Relaxed structures from a DFT study of the reaction MoCl4* → MoCl3* + Cl* on Mo(321) precovered with 7.2 CO per nm²

They can include metastable forms and reference structures, such as a clean host or a free molecule. Learned potentials proposed many of the starting structures, and made any amorphous part.

A slab (C8Mo66O8), relaxed in rev-vdW-DF2 with the first 30 atoms held:
82
Lattice="9.9571 0 0 -1.9914 11.1768 0 0 0 25" pbc="T T F"
Mo 0 0 6
Mo 7.966 1.863 6
Mo 5.974 3.726 6
Mo 3.983 5.588 6
Mo 1.991 7.451 6
Mo 0 9.314 6
Mo 2.987 0.532 6.841
Mo 0.996 2.395 6.841
Mo 8.961 4.258 6.841
Mo 6.97 6.121 6.841
Mo 4.978 7.983 6.841
Mo 2.987 9.846 6.841
Mo 5.974 1.065 7.683
Mo 3.983 2.927 7.683
Mo 1.991 4.79 7.683
Mo 0 6.653 7.683
Mo 7.966 8.516 7.683
Mo 5.974 10.379 7.683
Mo 8.961 1.597 8.525
Mo 6.97 3.46 8.525
Mo 4.978 5.322 8.525
Mo 2.987 7.185 8.525
Mo 0.996 9.048 8.525
Mo -0.996 10.911 8.525
Mo 3.983 0.266 9.366
Mo 1.991 2.129 9.366
Mo 0 3.992 9.366
Mo 7.966 5.854 9.366
Mo 5.974 7.717 9.366
Mo 3.983 9.58 9.366
Mo 6.982 0.805 10.208
Mo 4.995 2.664 10.197
Mo 3 4.514 10.195
Mo 1.005 6.385 10.208
Mo -0.991 8.243 10.2
Mo 6.964 10.124 10.175
Mo 0.032 1.32 11.067
Mo 8.022 3.193 11.078
Mo 6.031 5.048 11.064
Mo 4.029 6.915 11.061
Mo 2.038 8.775 11.07
Mo 0.049 10.613 11.084
Mo 5.022 9.332 11.848
Mo 2.957 1.812 11.893
Mo 1.011 3.696 11.927
Mo -0.974 5.595 11.923
Mo 6.998 7.442 11.857
Mo 2.994 11.169 11.911
Mo 7.925 9.859 12.614
Mo 7.981 0.513 12.748
Mo 6.03 2.386 12.697
Mo 3.968 4.21 12.69
Mo 2.008 6.099 12.673
Mo 0.009 7.986 12.772
Mo 9.039 2.921 13.485
Mo 4.914 6.628 13.518
Mo 1.021 1.095 13.585
Mo 6.968 4.688 13.603
Mo 2.947 8.519 13.551
Mo 0.881 10.333 13.591
Mo 3.916 10.863 14.246
Mo 0.052 5.448 14.326
Mo 7.922 7.299 14.327
Mo 4.061 1.694 14.351
Mo 2.133 3.586 14.366
Mo 5.949 9.082 14.422
C 1.43 7.476 14.523
C -1.275 9.243 14.524
C 3.645 5.452 14.616
C 5.468 3.086 14.837
O -0.685 10.322 15.052
O 6.14 3.888 15.491
O 3.056 5.027 15.643
O 1.009 6.929 15.578
C 8.245 5.957 15.788
C 4.21 0.449 15.94
C 5.71 7.697 15.901
C 5.703 10.458 15.885
O 8.519 5.252 16.697
O 7.669 0.016 16.794
O 5.465 7.124 16.885
O 2.324 10.951 16.892
